Simulation summary

LAK on r2SCAN geometries run on indium gallium oxide (amorphous, 1 In per 2 Ga), Ga atom (bonded to 4 O; to 5 O without the defect; 3.11 Å from the defect) at interstitial H (charge -1; as a hydroxyl; nearest metals Ga at 2.4 Å, In at 2.6 Å, Ga at 2.7 Å, Ga at 2.8 Å and Ga at 3.1 Å) (remark: such values missed their lab check; a learned potential made the glass; metals trap two of the electrons, and in HSE06 such forms are almost never as stable as charge +1; includes a lasting rearrangement of the glass) finished: NQCC C_Q for Ga-71 = 15.7 MHz
HSE06 on r2SCAN geometries run on amorphous Ga-Zn oxide (Ga:Zn = 1:1), Ga atom (bonded to 4 O; 3.14 Å from the defect) at interstitial H (charge -1; as H on metal; nearest metals Zn at 1.7 Å, Zn at 1.8 Å, Ga at 3.0 Å, Ga at 3.1 Å and Ga at 3.1 Å) (remark: such values missed their lab check; a learned potential made the glass; usually not the lowest form at this charge; the sign means little, as η is near 1) finished: NQCC C_Q for Ga-71 = -19.7 MHz
LAK on r2SCAN geometries run on amorphous In-Ga-Zn oxide (In:Ga:Zn = 10:1:1), Ga atom (bonded to 4 O; 3.91 Å from the defect) at an O vacancy (charge +2; the missing O was bonded to 4 In; nearest metals In at 2.2 Å, In at 2.4 Å, In at 2.7 Å, In at 2.8 Å and In at 3.5 Å) (remark: such values missed their lab check; a learned potential made the glass) finished: NQCC C_Q for Ga-71 = -16.0 MHz
r²SCAN run on amorphous indium gallium zinc oxide with an atomic ratio of In:Ga:Zn = 2:1:3, Ga atom (bonded to 5 O; 3.47 Å from the defect) at interstitial H (charge +1; as a hydroxyl; nearest metals Zn at 2.3 Å, Zn at 2.5 Å, Zn at 2.5 Å, Zn at 2.6 Å and Ga at 2.8 Å) (remark: such values missed their lab check; a learned potential made the glass) finished: NQCC C_Q for Ga-71 = 18.9 MHz, η (EFG) = 0.54
LAK on r2SCAN geometries run on indium gallium oxide (amorphous, 1 In per 5 Ga), Ga atom (bonded to 4 O; 3.84 Å from the defect) at an O vacancy (charge 0; the missing O was bonded to 2 In and 2 Ga; nearest metals Ga at 1.0 Å, Ga at 2.2 Å, In at 2.2 Å, In at 2.8 Å and Ga at 3.2 Å) (remark: such values missed their lab check; a learned potential made the glass; the sign means little, as η is near 1) finished: NQCC C_Q for Ga-71 = 21.3 MHz
r2SCAN with semicore states run on amorphous Ga2O3, Ga atom (bonded to 5 O at 1.87 to 2.34 Å), defect-free, quenched sample 5 (remark: such values missed their lab check; a learned potential made the glass) finished: NQCC C_Q for Ga-71 = 16.4 MHz
LAK on r2SCAN geometries run on amorphous In-Ga-Zn oxide (In:Ga:Zn = 2:3:1), Ga atom (bonded to 4 O; 3.34 Å from the defect) at interstitial H (charge +1; as a hydroxyl; nearest metals Ga at 2.3 Å, Ga at 2.5 Å, Ga at 2.5 Å, Ga at 2.9 Å and Zn at 3.0 Å) (remark: such values missed their lab check; a learned potential made the glass; includes a lasting rearrangement of the glass) finished: NQCC C_Q for Ga-71 = 12.4 MHz
LAK on r2SCAN geometries run on amorphous In-Ga oxide (In:Ga = 3:1), Ga atom (bonded to 4 O; 2.73 Å from the defect) at interstitial H (charge -1; as a hydroxyl; nearest metals Ga at 2.7 Å, Ga at 2.7 Å, In at 2.8 Å, In at 2.8 Å and Ga at 3.2 Å) (remark: such values missed their lab check; a learned potential made the glass; metals trap two of the electrons, and in HSE06 such forms are almost never as stable as charge +1; includes a lasting rearrangement of the glass) finished: NQCC C_Q for Ga-71 = -12.5 MHz